Relaxed structures from a DFT study of Co on Ga's site at the perfect basal screw dislocation in GaN (P63mc)

They can include metastable forms and reference structures, such as a clean host or a free molecule. Learned potentials proposed many of the starting structures, and made any amorphous part.

The defect in the dipole's cell (CoGa287N288, charge -1, net moment 3 μB), relaxed in r2SCAN:
576
Lattice="16.6421 -15.5336 1.5917 16.5744 15.5336 -1.592 0 0 12.7345" pbc="T T T"
N 23.266 7.444 -0.681
Ga 10.363 8.084 -0.63
N 12.205 7.447 -0.476
Ga 21.431 8.09 -0.513
N 21.434 10.044 -0.493
Ga 12.208 10.668 -0.489
N 21.427 4.876 -0.406
Ga 12.219 5.499 -0.419
N 17.735 7.458 -0.407
Ga 15.895 8.092 -0.399
N 15.897 10.041 -0.402
Ga 17.735 10.681 -0.395
N 15.903 4.864 -0.315
Ga 17.74 5.507 -0.324
N 17.733 12.631 -0.32
Ga 15.891 13.267 -0.295
N 12.204 2.26 -0.185
Ga 21.407 2.92 -0.248
N 17.724 2.274 -0.137
Ga 15.894 2.914 -0.147
N 15.928 -0.318 0.135
Ga 17.76 0.327 0.109
N 21.422 -0.325 0.178
Ga 12.242 0.315 0.18
N 3.861 2.274 0.21
Ga 29.731 2.903 0.216
N 17.769 -2.903 0.318
Ga 15.932 -2.268 0.297
Ga 23.245 0.323 0.268
N 12.246 -2.921 0.39
Ga 21.461 -2.272 0.402
N 10.431 -0.327 0.378
N 25.993 2.245 0.37
Ga 10.413 -2.272 0.534
Ga 23.307 -4.854 0.641
N 23.287 -2.913 0.598
Ga 7.609 2.901 0.562
N 7.613 4.849 0.609
Ga 26.052 5.473 0.648
N 10.404 -5.502 0.658
N 27.01 -5.503 0.933
Ga 6.7 -4.851 0.942
N 9.43 7.439 0.948
Ga 24.203 8.08 0.889
N 6.69 -2.894 0.967
Ga 27.017 -2.265 1.046
Ga 24.215 2.887 1.043
N 24.216 4.849 0.988
Ga 9.443 5.489 0.962
N 20.498 7.461 1.093
Ga 13.132 8.087 1.124
N 13.136 10.031 1.109
Ga 20.502 10.678 1.116
N 28.856 -2.928 1.204
Ga 4.853 -2.272 1.177
N 27.04 -0.357 1.165
N 9.393 2.245 1.243
N 13.146 4.857 1.197
Ga 20.502 5.509 1.188
N 14.973 7.451 1.193
Ga 18.66 8.094 1.178
N 18.662 10.045 1.188
Ga 14.971 10.677 1.192
Ga 6.644 0.348 1.32
N 18.662 4.872 1.273
Ga 14.981 5.502 1.264
N 14.973 12.624 1.28
Ga 18.656 13.268 1.28
N 4.838 -0.321 1.393
Ga 28.812 0.307 1.425
N 20.472 2.274 1.386
Ga 13.136 2.911 1.397
Ga 18.652 2.919 1.432
N 32.538 -0.318 1.462
Ga 1.145 0.328 1.486
N 14.968 2.269 1.46
N 14.999 -13.262 1.734
N 18.687 -0.314 1.726
Ga 15.002 0.321 1.709
Ga 20.521 0.335 1.739
Ga 18.678 -12.613 1.757
N 13.177 -0.325 1.787
N 28.805 2.258 1.796
Ga 4.794 2.925 1.842
N 18.699 -10.662 1.915
Ga 15.011 -10.035 1.928
N 15.009 -2.91 1.905
Ga 18.697 -2.264 1.901
N 24.237 -0.329 1.906
N 13.18 -10.678 1.998
Ga 20.535 -10.022 1.999
N 15.009 -8.082 1.996
Ga 18.697 -7.438 2.008
N 18.699 -5.488 1.996
Ga 15.01 -4.861 1.994
N 20.531 -2.9 2.001
Ga 13.172 -2.275 1.955
Ga 9.446 0.316 1.961
N 6.59 2.24 2.026
Ga 26.955 2.851 2.007
N 20.535 -8.075 2.093
Ga 13.167 -7.453 2.068
N 13.173 -5.501 2.078
Ga 20.542 -4.851 2.065
N 9.463 -8.097 2.243
N 9.463 -2.909 2.168
Ga 24.246 -2.236 2.192
N 26.993 4.835 2.196
Ga 6.664 5.489 2.19
Ga 24.236 -7.447 2.296
N 24.242 -5.498 2.257
Ga 9.472 -4.861 2.263
N 7.634 -5.494 2.511
Ga 26.078 -4.845 2.511
Ga 7.64 -2.259 2.548
N 23.266 7.446 2.501
N 26.066 -2.904 2.601
N 10.388 4.847 2.595
Ga 23.273 5.487 2.591
Ga 10.364 8.086 2.553
N 12.205 7.447 2.708
Ga 21.431 8.09 2.67
N 21.434 10.045 2.691
Ga 12.204 10.677 2.692
N 3.92 -2.902 2.768
Ga 29.772 -2.268 2.822
N 7.688 -0.314 2.759
Co 26.062 0.33 2.818
N 23.213 2.256 2.756
Ga 10.378 2.905 2.832
N 21.427 4.877 2.778
Ga 12.219 5.499 2.765
N 17.736 7.458 2.777
Ga 15.896 8.092 2.784
N 15.898 10.041 2.782
Ga 17.735 10.681 2.788
Ga 21.416 2.921 2.937
N 15.903 4.864 2.869
Ga 17.741 5.507 2.859
N 17.733 12.631 2.864
Ga 15.891 13.269 2.888
N 29.783 -0.323 2.995
Ga 3.9 0.338 3.034
N 12.204 2.26 2.999
N 17.725 2.275 3.046
Ga 15.895 2.915 3.037
N 2.078 -0.316 3.051
Ga 31.599 0.322 3.07
N 17.758 -13.259 3.326
Ga 15.922 -12.62 3.339
N 15.93 -0.318 3.318
Ga 17.762 0.328 3.292
N 21.466 -0.308 3.375
Ga 12.241 0.315 3.364
Ga 23.312 0.35 3.405
N 3.861 2.274 3.393
Ga 29.736 2.909 3.393
N 15.94 -10.668 3.505
Ga 17.773 -10.025 3.512
N 17.77 -2.902 3.502
Ga 15.933 -2.268 3.48
N 21.464 -10.659 3.592
Ga 12.242 -10.047 3.614
N 17.773 -8.075 3.593
Ga 15.932 -7.444 3.586
N 15.936 -5.493 3.587
Ga 17.775 -4.852 3.579
N 12.246 -2.92 3.573
Ga 21.475 -2.257 3.587
N 10.43 -0.327 3.562
N 25.999 2.306 3.633
N 12.239 -8.088 3.666
Ga 21.468 -7.439 3.698
N 21.472 -5.489 3.673
Ga 12.244 -4.869 3.675
Ga 10.413 -2.272 3.718
Ga 7.609 2.902 3.745
Ga 10.397 -7.459 3.82
N 10.404 -5.502 3.841
Ga 23.313 -4.838 3.824
N 23.304 -2.889 3.79
N 7.613 4.85 3.792
Ga 26.051 5.475 3.826
N 23.303 -8.093 3.867
N 27.011 -5.501 4.115
Ga 6.7 -4.852 4.125
Ga 9.443 5.49 4.145
N 9.43 7.441 4.131
Ga 24.203 8.08 4.073
N 6.69 -2.895 4.15
Ga 27.016 -2.225 4.233
Ga 24.234 2.911 4.23
N 24.211 4.872 4.178
N 20.499 7.462 4.277
Ga 13.132 8.089 4.306
N 13.135 10.036 4.291
Ga 20.502 10.679 4.299
N 28.85 -2.917 4.386
Ga 4.853 -2.272 4.36
N 27.072 -0.31 4.447
N 9.392 2.245 4.426
N 13.146 4.858 4.381
Ga 14.981 5.503 4.447
Ga 20.503 5.511 4.371
N 14.973 7.453 4.376
Ga 18.66 8.095 4.362
N 18.662 10.046 4.371
Ga 14.971 10.678 4.375
Ga 6.644 0.348 4.503
N 18.663 4.873 4.457
N 14.973 12.626 4.464
Ga 18.655 13.268 4.463
N 4.838 -0.321 4.577
N 32.537 -0.316 4.644
Ga 28.849 0.325 4.614
N 14.968 2.27 4.643
N 20.473 2.28 4.568
Ga 13.136 2.911 4.581
Ga 18.652 2.921 4.615
Ga 1.146 0.329 4.668
N 15.002 -13.261 4.916
Ga 18.679 -12.612 4.939
N 18.693 -0.312 4.907
Ga 15.002 0.321 4.892
Ga 20.527 0.342 4.915
N 13.177 -0.325 4.971
N 28.825 2.276 4.987
Ga 4.794 2.925 5.025
N 18.699 -10.661 5.097
Ga 15.013 -10.032 5.11
N 15.009 -2.909 5.088
Ga 13.172 -2.274 5.138
Ga 18.7 -2.263 5.083
Ga 9.445 0.316 5.144
N 13.181 -10.671 5.182
Ga 20.535 -10.02 5.181
N 15.011 -8.08 5.179
Ga 13.168 -7.45 5.248
Ga 18.697 -7.437 5.191
N 18.701 -5.487 5.179
Ga 15.01 -4.86 5.177
Ga 20.543 -4.849 5.246
N 20.535 -2.898 5.18
N 24.299 -0.307 5.186
N 6.59 2.24 5.209
Ga 26.991 2.928 5.167
N 20.536 -8.073 5.275
N 13.173 -5.499 5.261
N 9.464 -8.093 5.426
N 24.243 -5.493 5.441
Ga 9.472 -4.861 5.446
N 9.463 -2.908 5.351
Ga 24.254 -2.245 5.393
N 27.001 4.876 5.392
Ga 6.664 5.49 5.373
Ga 24.237 -7.444 5.479
N 7.633 -5.494 5.695
Ga 26.081 -4.845 5.691
Ga 7.64 -2.259 5.731
N 23.266 7.451 5.689
Ga 10.364 8.087 5.736
N 26.072 -2.903 5.783
N 10.388 4.848 5.778
Ga 23.271 5.494 5.776
N 7.688 -0.314 5.942
N 23.201 2.252 5.946
Ga 12.219 5.5 5.948
N 12.205 7.449 5.89
Ga 21.43 8.092 5.854
N 21.433 10.047 5.875
Ga 12.206 10.675 5.876
N 3.92 -2.901 5.952
Ga 29.773 -2.263 6.003
Ga 26.07 0.334 5.983
Ga 10.377 2.906 6.015
N 21.427 4.881 5.964
Ga 17.74 5.508 6.043
N 17.735 7.459 5.96
Ga 15.895 8.093 5.968
N 15.897 10.042 5.965
Ga 17.735 10.681 5.971
N 17.733 12.631 6.047
Ga 21.409 2.927 6.122
N 15.903 4.865 6.053
Ga 15.892 13.268 6.072
N 2.078 -0.315 6.234
N 29.799 -0.319 6.19
Ga 3.9 0.338 6.218
N 12.203 2.26 6.182
N 17.724 2.276 6.228
Ga 15.894 2.915 6.219
Ga 31.612 0.325 6.259
N 17.759 -13.258 6.509
Ga 15.924 -12.618 6.521
N 15.93 -0.318 6.5
Ga 12.241 0.315 6.547
Ga 17.762 0.328 6.472
N 21.448 -0.316 6.56
Ga 23.26 0.355 6.624
N 3.861 2.274 6.577
Ga 29.749 2.915 6.579
N 15.94 -10.667 6.688
Ga 17.774 -10.025 6.695
N 17.771 -2.902 6.683
Ga 15.933 -2.268 6.662
N 10.43 -0.327 6.745
N 21.464 -10.658 6.775
Ga 12.255 -10.031 6.799
N 17.774 -8.075 6.776
Ga 15.933 -7.442 6.77
N 15.936 -5.492 6.77
Ga 17.776 -4.852 6.761
N 12.246 -2.92 6.757
Ga 21.467 -2.265 6.773
N 26.003 2.259 6.758
N 12.244 -8.078 6.85
Ga 21.467 -7.44 6.881
N 21.471 -5.489 6.856
Ga 12.244 -4.869 6.858
Ga 10.413 -2.272 6.901
Ga 7.609 2.901 6.928
N 23.303 -8.092 7.049
Ga 10.398 -7.456 7.002
N 10.405 -5.499 7.025
Ga 23.312 -4.843 7.01
N 23.3 -2.892 6.977
N 7.613 4.85 6.975
Ga 26.051 5.495 7.014
N 27.011 -5.499 7.298
Ga 6.7 -4.85 7.308
N 6.69 -2.894 7.334
Ga 9.443 5.489 7.328
N 9.43 7.44 7.313
Ga 24.2 8.087 7.259
Ga 27.017 -2.255 7.417
Ga 24.222 2.904 7.412
N 24.219 4.861 7.359
Ga 4.853 -2.272 7.544
N 20.498 7.463 7.461
Ga 13.132 8.089 7.489
Ga 18.659 8.095 7.546
N 13.135 10.035 7.474
Ga 20.502 10.679 7.483
N 28.852 -2.915 7.569
N 27.038 -0.317 7.593
N 9.392 2.245 7.609
N 13.146 4.858 7.564
N 18.661 4.873 7.641
Ga 14.98 5.503 7.63
Ga 20.5 5.513 7.556
N 14.973 7.453 7.559
N 18.662 10.046 7.555
Ga 14.971 10.678 7.559
N 14.972 12.626 7.647
Ga 18.656 13.268 7.647
Ga 6.644 0.348 7.687
N 4.838 -0.32 7.76
N 32.541 -0.317 7.833
Ga 28.846 0.32 7.79
N 14.967 2.27 7.826
N 20.468 2.277 7.752
Ga 13.135 2.911 7.764
Ga 18.647 2.922 7.799
Ga 1.149 0.328 7.854
N 15.011 -13.26 8.103
Ga 18.679 -12.612 8.123
N 18.685 -0.315 8.09
Ga 15.001 0.321 8.074
Ga 20.514 0.34 8.103
N 13.176 -0.325 8.153
N 28.816 2.267 8.161
Ga 4.794 2.924 8.209
N 18.699 -10.662 8.281
Ga 15.018 -10.03 8.295
N 15.009 -2.909 8.27
Ga 13.171 -2.274 8.321
Ga 18.695 -2.265 8.267
Ga 9.446 0.316 8.328
Ga 26.985 2.909 8.338
N 13.186 -10.668 8.368
Ga 20.535 -10.021 8.365
N 15.012 -8.078 8.363
Ga 13.17 -7.447 8.434
Ga 18.697 -7.438 8.374
N 13.173 -5.497 8.446
N 18.699 -5.489 8.362
Ga 15.011 -4.859 8.36
Ga 20.541 -4.853 8.431
N 20.53 -2.902 8.364
N 24.289 -0.309 8.371
N 6.59 2.24 8.392
N 20.536 -8.074 8.458
N 9.463 -2.907 8.535
N 9.463 -8.083 8.613
N 24.242 -5.496 8.625
Ga 9.472 -4.86 8.629
Ga 24.248 -2.251 8.581
N 26.997 4.857 8.565
Ga 6.663 5.487 8.557
Ga 24.236 -7.448 8.662
N 7.633 -5.49 8.88
Ga 26.079 -4.852 8.876
Ga 7.64 -2.259 8.915
N 23.266 7.446 8.871
Ga 10.364 8.083 8.919
N 26.069 -2.907 8.966
N 10.388 4.847 8.961
Ga 23.272 5.488 8.959
Ga 21.43 8.091 9.038
N 3.921 -2.901 9.136
N 7.688 -0.314 9.126
N 23.199 2.245 9.126
N 21.427 4.878 9.146
Ga 12.219 5.499 9.131
N 12.205 7.447 9.074
N 17.735 7.459 9.144
N 15.898 10.041 9.149
N 21.434 10.046 9.058
Ga 12.206 10.671 9.061
Ga 29.773 -2.268 9.19
Ga 26.049 0.321 9.184
Ga 10.378 2.905 9.199
N 15.902 4.864 9.236
Ga 17.739 5.508 9.227
Ga 15.895 8.092 9.152
Ga 17.735 10.681 9.156
N 17.733 12.631 9.231
Ga 21.405 2.924 9.305
Ga 15.892 13.268 9.256
N 2.08 -0.316 9.42
N 29.784 -0.321 9.367
Ga 3.902 0.338 9.402
Ga 31.604 0.322 9.442
N 12.204 2.26 9.366
N 17.721 2.275 9.412
Ga 15.892 2.915 9.403
N 17.761 -13.258 9.695
Ga 15.928 -12.618 9.709
N 15.926 -0.318 9.683
N 21.44 -0.32 9.741
Ga 12.241 0.315 9.731
Ga 17.756 0.328 9.656
Ga 15.931 -2.268 9.846
Ga 23.255 0.345 9.822
N 3.862 2.274 9.762
Ga 29.741 2.909 9.763
N 15.942 -10.667 9.874
Ga 17.775 -10.025 9.88
Ga 17.774 -4.854 9.945
N 12.246 -2.919 9.941
N 17.767 -2.904 9.866
N 10.431 -0.327 9.929
N 25.998 2.251 9.924
N 21.463 -10.66 9.958
Ga 12.253 -10.035 9.982
N 12.241 -8.082 10.034
N 17.774 -8.076 9.96
Ga 15.933 -7.443 9.955
N 15.935 -5.492 9.954
N 21.468 -5.494 10.039
Ga 12.245 -4.867 10.043
Ga 21.462 -2.27 9.956
Ga 21.466 -7.443 10.064
Ga 10.413 -2.271 10.085
Ga 7.609 2.901 10.112
N 23.302 -8.095 10.232
Ga 10.399 -7.452 10.189
N 10.405 -5.497 10.209
Ga 23.309 -4.849 10.194
N 23.293 -2.899 10.157
N 7.613 4.849 10.16
Ga 26.05 5.485 10.195
Ga 24.201 8.083 10.442
N 27.011 -5.503 10.481
Ga 6.699 -4.849 10.493
N 6.69 -2.893 10.518
N 24.218 4.853 10.541
Ga 9.444 5.488 10.513
N 9.431 7.438 10.498
Ga 27.014 -2.264 10.605
Ga 24.215 2.897 10.598
N 20.498 7.462 10.644
Ga 4.853 -2.272 10.728
N 13.146 4.857 10.748
Ga 20.501 5.511 10.74
N 14.973 7.452 10.743
Ga 13.132 8.086 10.673
Ga 18.659 8.095 10.729
N 13.136 10.031 10.657
N 18.662 10.046 10.739
Ga 14.971 10.677 10.743
Ga 20.502 10.679 10.667
N 28.851 -2.919 10.754
N 27.029 -0.326 10.758
N 9.393 2.245 10.793
N 18.661 4.873 10.824
Ga 14.981 5.502 10.815
N 14.973 12.624 10.83
Ga 18.656 13.267 10.831
N 4.839 -0.32 10.945
Ga 6.645 0.348 10.871
N 20.465 2.275 10.934
Ga 13.135 2.911 10.948
N 32.539 -0.317 11.014
Ga 1.146 0.328 11.037
Ga 28.836 0.312 10.978
N 14.968 2.269 11.011
Ga 18.646 2.921 10.982
N 15.004 -13.262 11.285
Ga 18.68 -12.613 11.308
N 13.176 -0.325 11.338
N 18.677 -0.317 11.271
Ga 15.001 0.321 11.26
Ga 20.505 0.336 11.285
N 28.809 2.261 11.343
Ga 4.794 2.925 11.393
N 13.182 -10.674 11.55
N 18.699 -10.662 11.466
Ga 15.015 -10.033 11.479
Ga 20.535 -10.023 11.549
N 15.01 -8.08 11.547
N 18.697 -5.49 11.546
Ga 15.011 -4.86 11.545
N 15.009 -2.91 11.455
N 20.525 -2.907 11.546
Ga 13.172 -2.274 11.506
Ga 18.692 -2.266 11.45
N 24.279 -0.316 11.535
Ga 9.446 0.316 11.512
Ga 26.978 2.899 11.525
N 20.535 -8.076 11.642
Ga 13.168 -7.45 11.619
Ga 18.696 -7.439 11.559
N 13.173 -5.5 11.629
Ga 20.539 -4.856 11.615
N 6.59 2.24 11.576
N 9.463 -2.908 11.719
N 26.995 4.85 11.745
Ga 6.664 5.488 11.742
N 9.463 -8.09 11.794
Ga 24.235 -7.453 11.846
N 24.24 -5.505 11.806
Ga 9.472 -4.86 11.814
Ga 24.243 -2.258 11.762
N 7.633 -5.493 12.063
Ga 26.076 -4.859 12.06
N 26.062 -2.919 12.145
Ga 7.64 -2.258 12.1
N 10.388 4.847 12.146
Ga 23.273 5.485 12.144
N 3.92 -2.902 12.319
N 7.688 -0.314 12.31
N 23.196 2.236 12.304
Ga 29.773 -2.268 12.377
Ga 26.039 0.301 12.385
Ga 10.378 2.905 12.383
N 29.788 -0.324 12.547
N 2.078 -0.316 12.602
Ga 3.9 0.338 12.586
Ga 31.601 0.322 12.624
N 17.758 -13.259 12.878
Ga 15.923 -12.62 12.892
N 15.94 -10.669 13.057
N 21.464 -10.659 13.143
Ga 17.774 -10.026 13.064
N 17.773 -8.076 13.144
Ga 15.932 -7.444 13.139
N 15.935 -5.493 13.138
Ga 17.775 -4.853 13.13
Ga 12.25 -10.04 13.166
N 12.24 -8.086 13.217
Ga 21.465 -7.444 13.249
N 21.465 -5.496 13.224
Ga 12.244 -4.869 13.227
N 23.302 -8.095 13.418
Ga 10.397 -7.458 13.373
